Computed values

formula, space group, theory, result
Li2SnP2O7, P-1, r²SCAN with spin–orbit coupling, energy separation of the spin-split valence bands 0.00 meV; valence-band spin-splitting coefficient α 0.00 eV Å; conduction-band spin splitting Δc 0.00 meV; conduction band spin splitting parameter αc 0.00 eV Å
C10H10N2O7S2Zn2, C2/c, r²SCAN with spin–orbit coupling, energy separation of the spin-split valence bands 0.00 meV; valence-band spin-splitting coefficient α 0.00 eV Å; conduction-band spin splitting Δc 0.00 meV; conduction band spin splitting parameter αc 0.00 eV Å
Ta2K2O3F6, Pnma, r²SCAN with spin–orbit coupling, energy separation of the spin-split valence bands 0.00 meV; valence-band spin-splitting coefficient α 0.00 eV Å; conduction-band spin splitting Δc 0.00 meV; conduction band spin splitting parameter αc 0.00 eV Å
Rb4CsF5, C2/m, r²SCAN with spin–orbit coupling, energy separation of the spin-split valence bands 0.00 meV; valence-band spin-splitting coefficient α 0.00 eV Å; conduction-band spin splitting Δc 0.00 meV; conduction band spin splitting parameter αc 0.00 eV Å
Cu2BaP2S6, P-1, r²SCAN with spin–orbit coupling, energy separation of the spin-split valence bands 0.00 meV; valence-band spin-splitting coefficient α 0.00 eV Å; conduction-band spin splitting Δc 0.00 meV; conduction band spin splitting parameter αc 0.00 eV Å
Al2AsO7H3, C2/m, r²SCAN with spin–orbit coupling, energy separation of the spin-split valence bands 0.00 meV; valence-band spin-splitting coefficient α 0.00 eV Å; conduction-band spin splitting Δc 0.00 meV; conduction band spin splitting parameter αc 0.00 eV Å
ZnS2, Pa-3, r²SCAN with spin–orbit coupling, energy separation of the spin-split valence bands 0.00 meV; valence-band spin-splitting coefficient α 0.00 eV Å; conduction-band spin splitting Δc 0.00 meV; conduction band spin splitting parameter αc 0.00 eV Å
Sb3SBr7, Cm, r²SCAN with spin–orbit coupling, energy separation of the spin-split valence bands 27 meV; conduction-band spin splitting Δc 11 meV; conduction band spin splitting parameter αc 0.34 eV Å
BiNaCs, P-1, r²SCAN with spin–orbit coupling, energy separation of the spin-split valence bands 0.00 meV; valence-band spin-splitting coefficient α 0.00 eV Å; conduction-band spin splitting Δc 0.00 meV; conduction band spin splitting parameter αc 0.00 eV Å
Bi2Na2RbCs3, P3m1, r²SCAN with spin–orbit coupling, energy separation of the spin-split valence bands 0.00 meV; conduction-band spin splitting Δc 0.00 meV
YH2Cl, R-3m, r²SCAN with spin–orbit coupling, energy separation of the spin-split valence bands 0.00 meV; valence-band spin-splitting coefficient α 0.00 eV Å; conduction-band spin splitting Δc 0.00 meV; conduction band spin splitting parameter αc 0.00 eV Å
elpasolite ScKCs2Cl6, Fm-3m, r²SCAN with spin–orbit coupling, energy separation of the spin-split valence bands 0.00 meV; valence-band spin-splitting coefficient α 0.00 eV Å; conduction-band spin splitting Δc 0.00 meV; conduction band spin splitting parameter αc 0.00 eV Å
Sn2IrRhTa2, Pm, r²SCAN with spin–orbit coupling, energy separation of the spin-split valence bands 7 meV; valence-band spin-splitting coefficient α 0.13 eV Å; conduction-band spin splitting Δc 0.00 meV; conduction band spin splitting parameter αc 0.10 eV Å
AcYNa2F8, I-4m2, r²SCAN with spin–orbit coupling, energy separation of the spin-split valence bands 12 meV; valence-band spin-splitting coefficient α 0.12 eV Å; conduction-band spin splitting Δc 0.00 meV
TaCsTeO6, P312, r²SCAN with spin–orbit coupling, energy separation of the spin-split valence bands 16 meV; valence-band spin-splitting coefficient α 0.15 eV Å; conduction-band spin splitting Δc 0.00 meV; conduction band spin splitting parameter αc 0.06 eV Å
InAgFr2Cl6, Fm-3m, r²SCAN with spin–orbit coupling, energy separation of the spin-split valence bands 0.00 meV; valence-band spin-splitting coefficient α 0.00 eV Å; conduction-band spin splitting Δc 0.00 meV; conduction band spin splitting parameter αc 0.00 eV Å
C4N2S2BrCl, Pnma, r²SCAN with spin–orbit coupling, energy separation of the spin-split valence bands 0.00 meV; valence-band spin-splitting coefficient α 0.00 eV Å; conduction-band spin splitting Δc 0.00 meV; conduction band spin splitting parameter αc 0.00 eV Å
PtK2I2Br4, I4/mmm, r²SCAN with spin–orbit coupling, energy separation of the spin-split valence bands 0.00 meV; valence-band spin-splitting coefficient α 0.00 eV Å; conduction-band spin splitting Δc 0.00 meV; conduction band spin splitting parameter αc 0.00 eV Å
IrAgBaF6, P312, r²SCAN with spin–orbit coupling, energy separation of the spin-split valence bands 56 meV; conduction-band spin splitting Δc 0.00 meV
GeAsTe, Pnna, r²SCAN with spin–orbit coupling, energy separation of the spin-split valence bands 0.00 meV; valence-band spin-splitting coefficient α 0.00 eV Å; conduction-band spin splitting Δc 0.00 meV; conduction band spin splitting parameter αc 0.00 eV Å
C14H18BrClN2, P-1, r²SCAN with spin–orbit coupling, energy separation of the spin-split valence bands 0.00 meV; valence-band spin-splitting coefficient α 0.00 eV Å; conduction-band spin splitting Δc 0.00 meV; conduction band spin splitting parameter αc 0.00 eV Å
PbHg2CdF8, I-4m2, r²SCAN with spin–orbit coupling, energy separation of the spin-split valence bands 0.00 meV; conduction-band spin splitting Δc 0.00 meV
scheelite-type KIO4, -, r²SCAN with spin–orbit coupling, energy separation of the spin-split valence bands 0.00 meV; valence-band spin-splitting coefficient α 0.00 eV Å; conduction-band spin splitting Δc 0.00 meV; conduction band spin splitting parameter αc 0.00 eV Å
HfSrS3, C2/m, r²SCAN with spin–orbit coupling, energy separation of the spin-split valence bands 0.00 meV; valence-band spin-splitting coefficient α 0.00 eV Å; conduction-band spin splitting Δc 0.00 meV; conduction band spin splitting parameter αc 0.00 eV Å